DFT results

formula & space group & theory & result \\
\hline
YCu6Al6 & Immm & r²SCAN & bare intraband plasma frequency ħω_p 5.46 eV; unscreened plasma energy (minimum over polarisation directions) 4.91 eV; first (lowest) plasmon energy 15.81 eV; plasmonic figure of merit −ε′/ε″ at 633 nm 0.00; percentage of solar radiation absorbed by an opaque slab 37 %; light transmittance τv of a 10 nm layer 21 % \\
Ba2CdNpS5 & Cmc2_1 & r2SCAN+rVV10 & formation energy relative to the convex hull 0.0 meV per atom; E_coh per atom 4.83 eV per atom; crystallographic density Dx 5.44 g cm⁻³; DFT+SOC formation energy -1.927 eV per atom \\